Calculated properties

gaseous GaF2Br (name: bromodifluorogallium) was studied in binary-encounter-Bethe (BEB) theory on G0W0 levels//ωB97X-D3(BJ) (remark: not checked against measurements), where its total electron-impact ionization cross section at 12 eV equals 0.00293 Å², its total electron-impact ionization cross section at 15 eV equals 0.683 Å², its total electron-impact ionization cross section at 20 eV equals 2.46 Å², its total electron-impact ionization cross section at 30 eV equals 5.06 Å², its total electron-impact ionization cross section at 50 eV equals 7.52 Å² and its total electron-impact ionization cross section at 70 eV equals 8.34 Å². Within binary-encounter-Bethe (BEB) theory on Hartree-Fock orbitals with an ωB97M-V threshold, gaseous GaCl2(hfac) (name: dichloro(hexafluoroacetylacetonato)gallium) (remark: not checked against measurements) is found to have a total electron-impact ionization cross section at 12 eV of 0.121 Å², a total electron-impact ionization cross section at 15 eV of 1.25 Å², a total electron-impact ionization cross section at 20 eV of 4.24 Å², a total electron-impact ionization cross section at 30 eV of 10.8 Å², a total electron-impact ionization cross section at 50 eV of 18.2 Å² and a total electron-impact ionization cross section at 70 eV of 21.0 Å². gaseous CHFCl2 (name: dichlorofluoromethane) was studied in binary-encounter-Bethe (BEB) theory on G0W0 levels//ωB97X-D3(BJ) (remark: not checked against measurements), where its total electron-impact ionization cross section at 12 eV equals 0.00360 Å², its total electron-impact ionization cross section at 15 eV equals 0.885 Å², its total electron-impact ionization cross section at 20 eV equals 2.85 Å², its total electron-impact ionization cross section at 30 eV equals 5.94 Å², its total electron-impact ionization cross section at 50 eV equals 8.77 Å² and its total electron-impact ionization cross section at 70 eV equals 9.51 Å². Within binary-encounter-Bethe (BEB) theory on Hartree-Fock orbitals with an ωB97M-V threshold, gaseous NEtMe (name: ethylmethylaminyl radical) (remark: not checked against measurements) is found to have a total electron-impact ionization cross section at 12 eV of 0.258 Å². gaseous SeO (name: selenium monoxide) was studied in binary-encounter-Bethe (BEB) theory on G0W0 levels//ωB97X-D3(BJ) (remark: not checked against measurements), where its total electron-impact ionization cross section at 12 eV equals 0.235 Å², its total electron-impact ionization cross section at 15 eV equals 0.806 Å², its total electron-impact ionization cross section at 20 eV equals 1.99 Å², its total electron-impact ionization cross section at 30 eV equals 3.63 Å², its total electron-impact ionization cross section at 50 eV equals 5.00 Å² and its total electron-impact ionization cross section at 70 eV equals 5.31 Å².